Computed values

## ClF3 adsorption complex on clean Co(0001), coverage 1.19 per nm², reacted: split into Cl (on Co) and 3 × F (on Co), 3 Cl-F bonds opened
rev-vdW-DF2 results
remark: the same calculation in r2SCAN+rVV10 missed its lab check
adsorption energy of the reacted state relative to the gas-phase molecule (negative if exothermic): -9.43 eV

## monoclinic hafnium oxide (#14), phosphorus-on-oxygen substitution, charge +2, spin 1/2, on the O site with 3 Hf at a mean 2.08 Å, about C1 symmetry, nucleus: P with 1 O at 1.69 Å and 3 Hf at 2.50 to 2.82 Å, part of the defect and with the most spin
DD-PBE0 on HSE06 geometries results
remark: this charge is never the stable one; the isotropic part lacks core polarization
A_iso(³¹P): 222 MHz
³¹P anisotropic hyperfine coupling constant b (A∥ = a + 2b): 228 MHz

## CHCHCH(ads) → C2H2(ads) + CH(ads) on mixed-terminated (N/Ti) TiN(100)
rev-vdW-DF2 results
remark: not checked against measurements
Δ_rE for separately adsorbed species: 1.49 eV

## NiSi (Pnma), P migration by the interstitial mechanism, at rest P takes a site of Ni and pushes that atom out, at the highest saddle for diffusion along [010], P next to 4 Si and 6 Ni
r²SCAN results
shortest P-Si interatomic distance: 2.23 angstrom
shortest P-Ni interatomic distance: 2.23 angstrom
d(P–nearest ideal Si site): 1.81 angstrom

## 4H-SiC(0001), with one H on each top Si atom, reaction Si-H* + HfCl4 → Si-HfCl3* + HCl (ligand exchange on a hydrogen-ended surface), 0.98 nm² cell
transition-state theory on ωB97M-V//r²SCAN+rVV10 results
remark: not checked against measurements; on the hexagonally stacked one of this polytype's two terraces
base-10 logarithm of the per-site rate (s⁻¹, per free site) of barrier crossing from the gas at 1 Torr and 100 °C: -33.0
base-10 logarithm of the per-site rate (s⁻¹, per free site) of barrier crossing from the gas at 1 Torr and 200 °C: -25.8
base-10 logarithm of the per-site rate (s⁻¹, per free site) of barrier crossing from the gas at 1 Torr and 300 °C: -21.0
base-10 logarithm of the per-site rate (s⁻¹, per free site) of barrier crossing from the gas at 1 Torr and 400 °C: -17.7
log10 of the surface reaction rate constant in s⁻¹, starting from the adsorbed state, at 100 °C: -26.3
log10 of the surface reaction rate constant in s⁻¹, starting from the adsorbed state, at 200 °C: -18.1

## transition state in the aqueous cleavage of the Si-N bond of Si(OH)3-NHBH2 (a cluster model of SiBN) by H3PO4, 3 further explicit waters, etchant at 1 mol/L, direct path with no adduct; at this point: Si-O forms and Si-N breaks
B3LYP-D4/C-PCM results
silicon–nitrogen separation along the bond to the leaving group: 1.893 angstrom
absolute value of the imaginary frequency: 111 cm⁻¹
forming Si–O bond distance: 2.426 angstrom
bond angle between the attacking and departing groups: 172 °

## low quartz (silica), silver-on-silicon substitution, charge 0, spin 1/2, about C2 symmetry, nucleus: O with 1 Si at 1.65 Å and 1 Ag at 2.05 Å, with the most spin, mean of 2 alike
HSE06 results
remark: HSE06, which gave the structure, may spread the hole too far
isotropic hyperfine interaction with the oxygen-17 nucleus: -8.55 MHz
anisotropic ¹⁷O hyperfine coupling constant b (A∥ = a + 2b): -76.8 MHz
¹⁷O quadrupole coupling constant: -11.6 MHz
asymmetry of the EFG tensor: 0.57
net unpaired spin inside the atomic Voronoi polyhedron: 0.466 electrons
spin-up minus spin-down s occupation in the atom's PAW sphere: 0.005 electrons

## a 4-atom W cluster on Ir(111), lowest flat-lying form
r²SCAN+rVV10 results
shortest W-W distance in the cluster: 2.53 angstrom
d_min to surface Ir: 2.51 angstrom
net atomic charge summed over the cluster, Bader method: 2.06 e
net Hirshfeld spin moment of the cluster: 0.5 Bohr magnetons
adhesion energy relative to the free cluster frozen in its supported geometry (positive = bound): 16.14 eV

## CHC adsorbed on C49 TiSi2(021) with Si termination (a < c < b setting)
optB88-vdW//rev-vdW-DF2 results
remark: the same calculation in rev-vdW-DF2 missed its lab check
energy of formation from CH4(g) and H2(g): 2.60 eV

## surface reaction AlH(CH3)2Cl* + NiCl* ⟶ Al(CH3)2Cl* + NiHCl* on the Al/Ni-terminated NiAl(110) slab
optB88-vdW//rev-vdW-DF2 results
remark: this method puts whole depositions too far uphill
Δ_rE for separately adsorbed species: -0.68 eV

## the reaction SiFI3* → SiI3* + F* on Si-terminated IrSi(011) (axes b < a < c)
optB88-vdW//rev-vdW-DF2 results
remark: not checked against measurements
Δ_rE for separately adsorbed species: -1.59 eV

## bare Pt(111) surface, one impact of a neutral 14.3 eV Xe atom, target at 0 K, bombarded at 45° to the normal, line of incidence 1.69 and 0.41 Å from two Pt atoms in the top surface plane, when the incident particle experiences the largest force
r²SCAN molecular dynamics results
remark: one trajectory, not a mean
force acting on the projectile: 15.5 eV/Å
distance from the impinging particle to its closest platinum neighbor: 2.09 angstrom
depth of the incident particle beneath the highest host atom (negative when above): -1.92 angstrom
E_k(projectile): 9.85 eV

## surface reaction CH3CH2CH2CH3_ads → CH3CH2CH2CH2_ads + H_ads on single-crystal Ni(111)
RPBE//rev-vdW-DF2 results
apparent activation energy relative to the gas-phase reactant: 1.36 eV

## gas-phase dissociative ionization e⁻ + AlMe(hfac) → AlMe⁺ + hfac + 2 e⁻, hfac: hexafluoroacetylacetonato
r²SCAN-D4//ωB97X-D3(BJ) results
remark: not checked against measurements
thermodynamic threshold energy at 0 K: 13.05 eV

## YNi3Ga2 (P6/mmm), r2SCAN structure
HSE06 + Boltzmann transport with a constant mean free path results
remark: not checked against measurements
three-axis-averaged transverse orbital Δρ/ρ(0) at Bℓ = 100 T nm (ℓ the mean free path): 3.2 %
three-axis-averaged transverse orbital Δρ/ρ(0) at Bℓ = 1000 T nm (ℓ the mean free path): 93 %
longitudinal orbital magnetoresistance Δρ/ρ at Bℓ = 100 T nm, averaged over three axes: 1.6 %
longitudinal orbital magnetoresistance Δρ/ρ at Bℓ = 1000 T nm, averaged over three axes: 28 %

## one Zr atom on defect-free freestanding single-layer 1H-MoSe2
rev-vdW-DF2 on r²SCAN+rVV10 geometries results
remark: the same calculation in r2SCAN+rVV10 missed its lab check
energy at the top of the pass-through barrier, relative to the atom far from the sheet: -2.35 eV